First-principles data

Crystal; Symmetry; Functional; Largest spin moment on one atom [μB]
EuAg3Au2; Cmmm, No. 65; r2SCAN; 6.565